DFT results

With PET-OMat-S (machine-learned potential), we obtain for NbCoPd [Imm2] (remark: doubtful) a minimum optical phonon frequency ω_min at the Γ point (imaginary modes negative) of 141.2 cm-1.

Calculations on the cesium cobalt sulfide CsCoS₂ [Immm, No. 71] (-1.2% [001] uniaxial strain) with r2SCAN yield a minimum optical phonon frequency ω_min at the Γ point (imaginary modes negative) of 22.42 cm-1.

Calculations on V2MoAu [P4/mmm] with PBEsol yield a minimum optical phonon frequency ω_min at the Γ point (imaginary modes negative) of 119.2 cm-1.

With PBEsol, we obtain for Al₆P₂AsSb₃ [P3m1, No. 156] (biaxial ε∥ = +3%, (112̄0) plane) a minimum optical phonon frequency ω_min at the Γ point (imaginary modes negative) of 34.93 cm-1.

Calculations on Bi₃GaAl₂Rb₃H₃ [R3, No. 146] (+2% [11̄00] uniaxial strain) with r2SCAN yield a minimum optical phonon frequency ω_min at the Γ point (imaginary modes negative) of 47.07 cm-1.

With PBEsol, we obtain for the beryllium magnesium telluride BeMg₃Te₄ [I4̄2m, No. 121] a minimum optical phonon frequency ω_min at the Γ point (imaginary modes negative) of 55.26 cm-1, an average high-frequency dielectric constant of 6.154, a directionally averaged long-wavelength refractive index of 2.481 and an extraordinary minus ordinary refractive index of -0.011.

Calculations on MgYAu2Cd2 [P-3m1] with r2SCAN yield a minimum optical phonon frequency ω_min at the Γ point (imaginary modes negative) of 46.90 cm-1.

Calculations on the cesium sodium mercury telluride CsNaHgTe₂ [I4̄m2, No. 119] with PET-OMat-S (machine-learned potential) yield a minimum optical phonon frequency ω_min at the Γ point (imaginary modes negative) of 36.69 cm-1.

Calculations on TaHf₃Se₆Te₂ [P2/m, No. 10] with rVV10 yield a minimum optical phonon frequency ω_min at the Γ point (imaginary modes negative) of 20.65 cm-1.

With PET-OMat-S (machine-learned potential), we obtain for Ca₅SSe₄ [Immm, No. 71] a minimum optical phonon frequency ω_min at the Γ point (imaginary modes negative) of 78.64 cm-1, a κl,avg (300 K) of 7.609 W/(m·K) and an average lattice thermal conductivity of the isotopically pure crystal at 300 K of 7.935 W/(m·K).

With PET-OMat-S (machine-learned potential), we obtain for CdLiPTe₄ [I4̄, No. 82] a minimum optical phonon frequency ω_min at the Γ point (imaginary modes negative) of 18.63 cm-1.

With HSE06+D3(BJ), we obtain for PtSSe [C2/m, No. 12] (biaxial ε∥ = +1.2%, (100) plane) a minimum optical phonon frequency ω_min at the Γ point (imaginary modes negative) of 104.1 cm-1.

With HSE06, we obtain for the Ni-Au-Sn compound Ni₂AuSn [Fm3̄m, No. 225] a minimum optical phonon frequency ω_min at the Γ point (imaginary modes negative) of 133.4 cm-1.

Calculations on the hafnium silicide Hf₅Si [R32, No. 155] with HSE12s yield a minimum optical phonon frequency ω_min at the Γ point (imaginary modes negative) of 30.04 cm-1.

Calculations on Ni2AgGe [P4/mmm] with PBEsol yield a minimum optical phonon frequency ω_min at the Γ point (imaginary modes negative) of 40.62 cm-1.

Calculations on MgLiFrTeSe [C222₁, No. 20] with r2SCAN yield a minimum optical phonon frequency ω_min at the Γ point (imaginary modes negative) of 35.47 cm-1, an average high-frequency dielectric constant of 4.273 and a directionally averaged long-wavelength refractive index of 2.067.

With HSE06, we obtain for L12 PtMn₃ (-1.2% [110] uniaxial strain) a minimum optical phonon frequency ω_min at the Γ point (imaginary modes negative) of 114.3 cm-1.

Calculations on TiZrSe₃Te [P3m1, No. 156] with rVV10 yield a minimum optical phonon frequency ω_min at the Γ point (imaginary modes negative) of 25.05 cm-1.

With LDA, we obtain for the Sc-Rh-Cu compound ScRhCu₂ [P4/mmm, No. 123] a minimum optical phonon frequency ω_min at the Γ point (imaginary modes negative) of 164.7 cm-1.

With PBEsol, we obtain for Cd3Pt4Zn [I4/mmm] a minimum optical phonon frequency ω_min at the Γ point (imaginary modes negative) of 70.54 cm-1.

With PET-OMAD-S (machine-learned potential), we obtain for LiIrTe2 [P-3m1] (+4.5% shear strain between [11-20] and [1-100]) a minimum optical phonon frequency ω_min at the Γ point (imaginary modes negative) of 141.6 cm-1.

Calculations on TiZr₂Se₄S₂ [C2/m, No. 12] with r2SCAN+D3(BJ) yield a minimum optical phonon frequency ω_min at the Γ point (imaginary modes negative) of 33.91 cm-1.

With SevenNet-l3i5 (machine-learned potential), we obtain for the rubidium palladium fluoride Rb₂PdF₅ [P4/mmm, No. 123] (biaxial ε∥ = -2.4%, (100) plane) a minimum optical phonon frequency ω_min at the Γ point (imaginary modes negative) of 50.53 cm-1.

Calculations on NiAs-type MgSe [P63/mmc] with r2SCAN yield a minimum optical phonon frequency ω_min at the Γ point (imaginary modes negative) of 126.1 cm-1, a κl,avg (300 K) of 4.965 W/(m·K), an in-plane (⊥ c) lattice thermal conductivity at 300 K of 4.363 W/(m·K), a lattice thermal conductivity κL along c at 300 K of 6.168 W/(m·K) and an average lattice thermal conductivity of the isotopically pure crystal at 300 K of 5.134 W/(m·K).

With rVV10, we obtain for CuC2N2Se2 [P-1] a minimum optical phonon frequency ω_min at the Γ point (imaginary modes negative) of 44.74 cm-1.

Calculations on GaInTeS₅ [P1, No. 1] with HSE06 yield a minimum optical phonon frequency ω_min at the Γ point (imaginary modes negative) of 39.71 cm-1.

Calculations on the Nb-Pt compound NbPt₄ [I4/m, No. 87] with HISS yield a minimum optical phonon frequency ω_min at the Γ point (imaginary modes negative) of 93.80 cm-1.

With HSE06, we obtain for Al₂Au₂SeS₃ [Cm, No. 8] (in the Au₂Ga₂SeS₃ lattice) a minimum optical phonon frequency ω_min at the Γ point (imaginary modes negative) of 55.39 cm-1.

Calculations on Pt4AgTiCu4 [Pmmm] (at 5 GPa) with EAM (force field) yield a minimum optical phonon frequency ω_min at the Γ point (imaginary modes negative) of 34.35 cm-1.

Calculations on the Co-Al compound Co₇Al [Fm3̄m, No. 225] with PET-OMat-S (machine-learned potential) yield a minimum optical phonon frequency ω_min at the Γ point (imaginary modes negative) of 91.26 cm-1.

Calculations on 1T-TaS2 [P-3m1] (+2.4% biaxial strain in the (0001) plane, other dimensions held) with rVV10 yield a minimum optical phonon frequency ω_min at the Γ point (imaginary modes negative) of 183.6 cm-1.

Calculations on BaMgS2O8 [R-3] with PBEsol yield a minimum optical phonon frequency ω_min at the Γ point (imaginary modes negative) of 91.60 cm-1, an average high-frequency dielectric constant of 2.805, a directionally averaged long-wavelength refractive index of 1.675 and an extraordinary minus ordinary refractive index of -0.034.